In2O3 in the amorphous state, O atom (bonded to 4 In; 3.45 Å from the defect) at an O vacancy with one H 3.3 Å away (charge -1; as H on metal; the missing O was bonded to 3 In; the metals nearest to the vacant site are In at 1.4 Å, In at 1.9 Å, In at 2.3 Å, In at 3.1 Å and In at 3.8 Å)
functional: HSE06 on r²SCAN geometries
remark: such values missed their lab check; a learned potential made the glass; metals trap two of the electrons, and in HSE06 such forms are almost never as stable as charge +1
¹⁷O quadrupolar coupling constant C_Q: 3.88 MHz